We ran DFT (r2SCAN) on La2PdZn3Al4 (P-4m2) and found that its shear modulus is 44.8 GPa, its Young's modulus is 114 GPa, its Poisson ratio is 0.27, its density is 5.75 g/cm³, its hydrostatic bulk modulus is 82.9 GPa and its universal anisotropy index is 0.35.
When CrFeAs4 (P2/m) is calculated with DFT (r2SCAN), the elastic constant (C44) is 58.1 GPa, the elastic constant (C55) is 108 GPa, the elastic constant (C66) is 108 GPa, the elastic constant (C15) is -7.5 GPa, the elastic constant (C25) is -7.4 GPa and the elastic constant (C35) is 16.4 GPa.
When monoclinic RbTl<sub>3</sub>Pa<sub>2</sub>Se<sub>6</sub> (C2/m) is calculated with r²SCAN+rVV10, the electrons per atom (filled shells, Pa 5f) is 1.8, the band centre from the valence band top (filled shells, Pa 5f) is -0.94 eV, the electrons per atom (filled shells, Se 4p) is 4.5 and the band centre from the valence band top (filled shells, Se 4p) is -2.90 eV.
We ran DFT (r2SCAN) on Hf3Zn2Al (P4/mmm) and found that its reflectance (450 nm) is 50 %, its reflectance (550 nm) is 53 %, its reflectance (633 nm) is 54 % and its reflectance (650 nm) is 55 %.